DFT results

Calculations on CaCl2 (space group Fm-3m) (+1.12% shear strain between [110] and [001]) with SCAN yield an elastic strain energy of -0.491 meV/atom and a σ_shear of 0.051 GPa.